Calculated properties

Zr2CaLi2N4 (R-3m) was studied in DFT (r2SCAN), where its density equals 4.69 g/cc, its decomposition energy ΔEd (compound minus competing phases) equals 0 meV atom⁻¹ and its E_coh equals 5.49 eV per atom.

Within DFT (r2SCAN), Sn14RhMg8BiO40 (Pm) is found to have a density of 5.59 g/cc, a decomposition energy ΔEd (compound minus competing phases) of 75 meV atom⁻¹ and an E_coh of 4.82 eV per atom.

Sc2Si (Pnma) was studied in DFT (r2SCAN), where its density equals 3.20 g/cc, its decomposition energy ΔEd (compound minus competing phases) equals 58 meV atom⁻¹, its E_coh equals 4.90 eV per atom and its electronic DOS g(EF) equals 0.46 per eV per atom.

Within DFT (r2SCAN), AgCuPt2Na2 (C2/m) is found to have a density of 9.58 g/cc, a decomposition energy ΔEd (compound minus competing phases) of 20 meV atom⁻¹, an E_coh of 3.62 eV per atom and an electronic DOS g(EF) of 0.34 per eV per atom.

Within DFT (r2SCAN), Hf2InNS2 (R-3m) is found to have a density of 8.02 g/cc, a decomposition energy ΔEd (compound minus competing phases) of 88 meV atom⁻¹, an E_coh of 5.78 eV per atom and an electronic DOS g(EF) of 0.26 per eV per atom.

ThSrB4C2 (R-3m) was studied in DFT (r2SCAN), where its density equals 6.24 g/cc, its decomposition energy ΔEd (compound minus competing phases) equals 66 meV atom⁻¹, its E_coh equals 6.39 eV per atom and its electronic DOS g(EF) equals 0.23 per eV per atom.

Y19Ir4In17 (P4/m) was studied in DFT (r2SCAN), where its density equals 7.24 g/cc, its decomposition energy ΔEd (compound minus competing phases) equals 12 meV atom⁻¹, its E_coh equals 4.39 eV per atom and its electronic DOS g(EF) equals 0.51 per eV per atom.

TaCu3Ca2O6 (C2/m) was studied in DFT (r2SCAN), where its density equals 5.34 g/cc, its decomposition energy ΔEd (compound minus competing phases) equals 36 meV atom⁻¹ and its E_coh equals 5.63 eV per atom.

Within DFT (r2SCAN), ordered In0.5Ga0.5N (C2) is found to have a density of 6.61 g/cc, a decomposition energy ΔEd (compound minus competing phases) of 50 meV atom⁻¹ and an E_coh of 4.03 eV per atom.

Rh3SrO6 (Cmcm) was studied in DFT (r2SCAN), where its density equals 5.91 g/cc, its decomposition energy ΔEd (compound minus competing phases) equals 10 meV atom⁻¹, its E_coh equals 4.93 eV per atom and its electronic DOS g(EF) equals 0.33 per eV per atom.

Within r²SCAN+rVV10, zinc-blende LiCl is found to have a density of 1.75 g/cc and an E_coh of 3.57 eV per atom. When LiCl (NaCl structure, Fm-3m) is measured, the cohesive energy is 3.42 eV per atom. When LiCl (rock salt, Fm-3m) is measured, the density is 2.068 g/cm³ (295 K, X-ray density).

Within DFT (r2SCAN), InW8V (R3m) is found to have a density of 16.93 g/cc, a decomposition energy ΔEd (compound minus competing phases) of 158 meV atom⁻¹, an E_coh of 6.97 eV per atom and an electronic DOS g(EF) of 0.37 per eV per atom.

Hf2N2Te (P21/m) was studied in DFT (r2SCAN), where its density equals 9.42 g/cc and its E_coh equals 6.56 eV per atom.

Within r²SCAN+rVV10, ZrHfSc10Mg5Te21Se3 (P3m1) (no spin) is found to have a density of 4.96 g/cc and an E_coh of 4.33 eV per atom.

Within DFT (r2SCAN), LiMg4Be6AlH24 (Cm) is found to have a density of 0.93 g/cc, a decomposition energy ΔEd (compound minus competing phases) of 68 meV atom⁻¹ and an E_coh of 2.63 eV per atom.

Within r²SCAN+rVV10, AlNaS2 (R-3m) is found to have a density of 2.69 g/cc, a decomposition energy ΔEd (compound minus competing phases) of 21 meV atom⁻¹ and an E_coh of 4.16 eV per atom.